DFT results

Compound  Case  Functional  Remark  Result
hydroxylated (-111) surface of monoclinic HfO$_2$ with 2.3 terminal OH/nm² and 2.3 bridging OH/nm²  band of the antisymmetric C-H stretch of CH3 bonded to N (the higher in wavenumber of 2 such; 2 modes per cell) at the reacting site after the step O-H* + SiMe2(NMe2)2 → O-SiMe2(NMe2)* + HNMe2, 1.3 nm² cell  rev-vdW-DF2  the product may have lower forms  average length of the bonds undergoing the stretching vibration 1.098 angstrom
Si(110):H with one H on every atop site  band of the Si-H stretch of SiH bonded to three Si (the higher in wavenumber of 2 such; one mode per cell) at the reacting site after the step Si-H* + SiMe3(NMe2) → Si-SiMe3* + HNMe2, 1.3 nm² cell  GGA-PBEsol  the product may have lower forms  average length of the bonds undergoing the stretching vibration 1.502 angstrom
Q³ α-cristobalite SiO$_2$(101) surface (4.9 SiOH nm⁻²)  band of the Si-O stretch of O bonded to In and Si (one mode per cell) at the reacting site after the step O-H* + InMe3 → O-InMe2* + CH4, 1.6 nm² cell  r2SCAN+rVV10  the product may have lower forms  average length of the bonds undergoing the stretching vibration 1.593 angstrom; longitudinal interatomic force constant (Cartesian IFC) of the bond 30.6 eV/Å²; relative weight of the specified vibration in the band 74 %
otherwise hydrogen-terminated Ge(110) surface  band of the Ge-H stretch of GeH bonded to three Ge (one mode per cell) at the reacting site before the step SiH2Cl2(g) → SiHCl2* + H* (at two bonded surface atoms (bare Ge and bare Ge)), 1.4 nm² cell  GGA-PBEsol  -  average length of the bonds undergoing the stretching vibration 1.558 angstrom
β-Si$_3$N$_4$(0001) with 6.0 NH$_2$/nm² and 6.0 NH/nm²  band of the antisymmetric Si-N stretch of NH bonded to two Si (mixed with the bend of NH bonded to two Si; one mode per cell) at the reacting site after the step N-H* + MoF6 → N-MoF5* + HF, 1.5 nm² cell  rev-vdW-DF2  the product may have lower forms  average length of the bonds undergoing the stretching vibration 1.717 angstrom
OH-terminated α-Al$_2$O$_3$(0001) with 15.3 bridging OH nm⁻²  band of the Mo-O stretch of O bonded to Al and Mo (one mode per cell) at the reacting site before the step O-MoF5* + H2O → O-MoF4(OH)* + HF (earlier: MoF6 binds at O-H and loses F as HF), 1.4 nm² cell  GGA-PBEsol  -  average length of the bonds undergoing the stretching vibration 1.763 angstrom
fluorinated wurtzite ZnO(10-10), with 11.9 F per nm²  band of the antisymmetric Zn-O stretch of O bonded to four Zn (mixed with the skeletal bend at Zn bonded to two F and two O; skeletal bend at Zn bonded to F and three O; 8 modes per cell), 1.3 nm² cell  GGA-PBEsol  -  average length of the bonds undergoing the stretching vibration 1.954 angstrom
AlN(10-10) with NH$_2$ and H coadsorbed one per site on all first-layer Al and N atoms respectively  band of the antisymmetric N-H stretch of weakly hydrogen-bonded NH2 bonded to Al and Mo (one mode per cell) at the reacting site after the step N-H* + MoO2Cl2 → N-MoO2Cl* + HCl, 0.9 nm² cell  rev-vdW-DF2  the product may have lower forms  average length of the bonds undergoing the stretching vibration 1.031 angstrom
hydroxylated rutile SnO2(110), with 4.7 terminal OH and 4.7 bridging OH per nm²  band of the Sn-O stretch of OH bonded to Sn (mixed with the torsion of OH bonded to Sn; 6 modes per cell), 1.3 nm² cell  r2SCAN+rVV10  -  average length of the bonds undergoing the stretching vibration 2.032 angstrom; longitudinal interatomic force constant (Cartesian IFC) of the bond 12.3 eV/Å²; relative weight of the specified vibration in the band 75 %
bare Ru(0001)  band of the antisymmetric Ru-O stretch of O bonded to three Ru (4 modes per cell) at the reacting site after the step O2 → O* + O* (O2 dissociates at its O-O bond), 1.0 nm² cell  GGA-PBEsol  the product may have lower forms  average length of the bonds undergoing the stretching vibration 1.991 angstrom